formula, symmetry, system, functional, highest phonon energy ħω_max [meV]
CdPt2Ca2, "Immm, orthorhombic", -, PBEsol+SOC, 29
rocksaline MoMgN2, -, conduction electrons, PBEsol on HSE06 bands+SOC, 96
Ti5As3, "Pnma, orthorhombic", -, DFT (PBEsol), 42
NiZr2AsP, "P63/mmc, hexagonal", -, r2SCAN meta-GGA, 53
Ga2Y, "P6/mmm, hexagonal", -, r2SCAN meta-GGA, 35
RhSmGe, "Pnma, orthorhombic", -, r2SCAN meta-GGA, 27
Al9Ag2Y3, "Immm, orthorhombic", -, r2SCAN meta-GGA, 48
Ni2ZrSn, Fm-3m, -, PBEsol+SOC, 27
Sc3S4, "C2/m, monoclinic", -, r2SCAN meta-GGA, 44
AlSr2Si3, "Imm2, orthorhombic", -, r2SCAN meta-GGA, 51
Y3Ni4B4C3, I4/mmm, -, r2SCAN meta-GGA, 160
RhZrGe, "Pnma, orthorhombic", -, r2SCAN meta-GGA, 34
Th3P4-type La3S4, -, -, r2SCAN meta-GGA, 34
ordered AlSb0.5As0.5, "P-4m2, tetragonal", conduction electrons, PBEsol on HSE06 bands, 46
WC-type MoC, -, -, r2SCAN meta-GGA, 90
PdRhSe4, P2/m, -, r2SCAN meta-GGA, 30
stibnite Sb2S3, Pnma, electrons, PBEsol on HSE06 bands+SOC, 42
Pt3Te2, R32, -, PBEsol+SOC, 24
Ni4YAs2, "P42/mnm, tetragonal", -, r2SCAN meta-GGA, 35
BaSi6, "Cmcm, orthorhombic", -, r2SCAN meta-GGA, 51
selenospinel Rh2CuSe4, -, -, r2SCAN meta-GGA, 30
half-Heusler MgPdSb, F-43m, -, r2SCAN meta-GGA, 29
cubic perovskite Rh3ScB, -, -, r2SCAN meta-GGA, 87
Zr3PtCu2Al3, P-62m, -, PBEsol+SOC, 45
Al8C3N4, "R-3m, rhombohedral", -, r2SCAN meta-GGA, 110
Ti4C3N, "R-3m, rhombohedral", -, r2SCAN meta-GGA, 92
Sn2Ti6As, "P-62m, hexagonal", -, r2SCAN meta-GGA, 46
chalcopyrite AlAgTe2, -, hole carriers, PBEsol on HSE06 bands+SOC, 41
L11 CuPt, "R-3m, rhombohedral", -, r2SCAN meta-GGA, 30
LiNbO3-type ZnSnO3, R3c, electrons, PBEsol on HSE06 bands, 87
Al3AuLa, "I4mm, tetragonal", -, r2SCAN meta-GGA, 43
PbPt5Si, "P4/mmm, tetragonal", -, r2SCAN meta-GGA, 47